* α-cristobalite SiO2 cut along the (101) plane and hydroxylated to 4.9 Q³ Si–OH groups per nm², etch step (*O)3SiF + MeOH(g) → (*O)2SiF(OCH3) + *OH (MeOH breaking the Si-O back bond), 1.63 nm² cell: rev-vdW-DF2//r2SCAN+rVV10 (remark: not checked against measurements) energy change on adsorption of the intact reactant (negative if bound) -0.72 eV, product energy relative to the separated reactants 0.47 eV, reaction energy ΔE at the best site identified (product minus isolated reactants) -0.19 eV
* amorphous ternary oxide containing indium and zinc in a mole ratio of 1 to 3, Zn atom (with a share of the trapped electrons; neighbours O at 1.99, 2.04 and 2.05 Å; nearest metal Zn at 2.37 Å; 2.03 Å from the defect) at interstitial H (charge -1; as a hydroxyl; nearest metals Zn at 2.0 Å, Zn at 2.2 Å, Zn at 2.6 Å, In at 2.6 Å and Zn at 2.7 Å): HSE06 on r2SCAN geometries (remark: such values missed their lab check; a learned potential made the glass; it may ionize in a larger cell; metals trap two of the electrons, and in HSE06 such forms are almost never as stable as charge +1) nuclear quadrupole coupling constant C_Q of ⁶⁷Zn 18.7 MHz, asymmetry parameter of the nuclear quadrupole interaction 0.39
* OH adsorbed on hydroxylated monoclinic HfO2(-111), with 2.3 terminal OH, 2.3 bridging OH and 2.3 H2O per nm², coverage 0.76 per nm², intact: ωB97M-V//r2SCAN+rVV10 (remark: not checked against measurements) Ead (negative values indicate attraction to the surface) -1.05 eV
* bare rutile TiO2(110), reaction Ti* + WCl6(g) → [1 W in Ti's place, with 2 Cl adsorbed]* + TiCl4(g) at a top Ti atom (originally bonded to 5 O), 1.15 nm² cell: rev-vdW-DF2//r2SCAN+rVV10 (remark: not checked against measurements; sensitive to the slab's thickness) energy change of the conversion reaction -1.10 eV
* amorphous RuO2 film on Ru(0001) bearing 3.8 OH/nm² (model of the native oxide on Ru), reaction [C2H3O2]* + Ru(tmm)(CO)3 → [C2H3O2]Ru(tmm)(CO)2* + CO (Ru(tmm)(CO)3 = tricarbonyl(trimethylenemethane)ruthenium) at a full inhibitor layer of acetic acid (bound by AcOH + OH* → C2H3O2* + H2O; 3.8 per nm²), 1.57 nm² cell, gas at 10 Pa: transition-state theory on r2SCAN+rVV10 (remark: not checked against measurements; an unconfirmed saddle; one patch of a glass that a learned potential made; with estimated vibrations) log10 of the net rate per site in s⁻¹ at 150 °C, ignoring competing reactions -14.8, log10 of the net rate per site in s⁻¹ at 250 °C, ignoring competing reactions -12.2, log10 of the net rate per site in s⁻¹ at 350 °C, ignoring competing reactions -10.4
* bare Ru(0001), tetrakis(tert-butoxo)hafnium adsorbed on a full inhibitor layer of 3-hexyne (bound by hexyne → C6H9* + ½ H2; 3.2 per nm²), 1.57 nm² cell: rev-vdW-DF2//r2SCAN+rVV10 (remark: not checked against measurements) E_ads of the molecule (negative = bound) -0.85 eV
* reaction SiCl2SiCl3* → SiCl3* + SiCl2* on Si-terminated tetragonal MoSi2(112) precovered with 3.2 CH per nm², 1.24 nm² cell: RPBE//rev-vdW-DF2 (remark: the surface itself rearranges; the barrier may be too high, as the path starts above the reactants' lowest state) reverse activation barrier from the separately adsorbed products 2.09 eV
* amorphous 4:1:1 indium-gallium-zinc oxide, Zn atom (bonded to 4 O; 3.90 Å from the defect) at interstitial H (charge -1; as H on metal; nearest metals In at 1.9 Å, Zn at 2.0 Å, In at 2.0 Å, Ga at 3.2 Å and In at 3.5 Å): r2SCAN (remark: such values missed their lab check; a learned potential made the glass; usually not the lowest form at this charge) nuclear quadrupole coupling constant C_Q of ⁶⁷Zn 47.1 MHz, asymmetry parameter of the nuclear quadrupole interaction 0.51